## monoclinic B4PAs2Sb(0 1 0) slab (Cm, no. 8), thickness t = 5.1 Å
EV93 results
work function: 5.11 eV

## tetragonal ThRh2B2C(1 0 0) slab (I4/mmm, no. 139), thickness t = 7.7 Å
MS-B86bl results
work function: 3.99 eV

## orthorhombic CaRuGa2(1 0 0) slab (Pnma, no. 62), thickness t = 7.3 Å
r2SCAN results
work function: 4.12 eV

## Y2CuAs2, slab model of the (11-20) surface, slab thickness of about 8 Å, indexed in the ordered cell, Cu atoms nearest the surface replaced with Au
N12 results
work function: 3.66 eV

## orthorhombic Cu2HgGeSe2Te2(1 1 0) slab (Fmm2, no. 42), thickness t = 14.9 Å
vdW-DF3-opt2 results
work function: 4.91 eV

## hexagonal La3CoGa3Ge2(10-10) slab (P-62m, no. 189), thickness t = 18.6 Å
PBEsol results
work function: 2.83 eV

## cubic Y2IrNi(1 1 0) slab (Fm-3m, no. 225), thickness t = 9.5 Å
BLYP results
work function: 2.38 eV

## Sc3Ru2Co (P4/mmm), (101) surface, 11.9 Å film
HSE06 results
work function: 3.45 eV

## orthorhombic Ca2AgIn(1 1 0) slab (Pmma, no. 51), thickness t = 9.1 Å
r2SCAN results
work function: 3.12 eV

## Au8AgZn6, slab model of the (0001) surface, film thickness ~11 Å, plane indexed on the ordered lattice
WC results
remark: doubtful: the k-mesh, or the interpolation on it, may be too coarse
work function: 4.43 eV

## Mg2LaAu4Zn (R-3m), (11-20) surface, 11.3 Å film
HSEsol results
work function: 3.94 eV

## monoclinic La6CO5(0 1 0) slab (C2/m, no. 12), thickness t = 10.9 Å
HSE06 results
work function: 2.72 eV

## TiIr (Cmcm), (010) surface, 12.2 Å film
LDA results
work function: 4.58 eV

## orthorhombic Ti2Rh(0 0 1) slab (Cmcm, no. 63), thickness t = 4.3 Å
r2SCAN+D3(BJ)-ATM results
work function: 4.17 eV

## rhombohedral Zn3Al(11-20) slab (R-3m, no. 166), thickness t = 5.6 Å
r2SCAN results
work function: 4.28 eV

## tetragonal HfTiCu3(1 0 0) slab (P4/nmm, no. 129), thickness t = 4.8 Å
HSE06 results
work function: 3.92 eV

## hexagonal Nb2GaN(10-10) slab (P63/mmc, no. 194), thickness t = 10.8 Å
HSEsol results
work function: 4.12 eV

## RhNi3 (Pm-3m), (111) surface, 4.1 Å film
rVV10 results
work function: 5.30 eV

## tetragonal Nb8Ir(1 0 0) slab (I4/mmm, no. 139), thickness t = 4.8 Å
r2SCAN+SOC results
work function: 3.75 eV

## orthorhombic MnFe3Co2(0 1 0) slab (Cmmm, no. 65), thickness t = 17.9 Å
vdW-DF-cx results
work function: 4.99 eV

## YRu2CP (Cmcm), (100) surface, 7.5 Å film
PBEsol results
work function: 4.15 eV

## tetragonal WMoGe4(1 1 0) slab (P4/mmm, no. 123), thickness t = 4.7 Å
r2SCAN results
work function: 4.62 eV

## PbZnTe2, neutral Zn vacancy in a sheet, supercell size: 36 atoms
r2SCAN results
remark: doubtful
work function: 5.71 eV

## orthorhombic NiCuAl(0 1 0) slab (Cmcm, no. 63), thickness t = 11.7 Å
PBEsol results
work function: 4.72 eV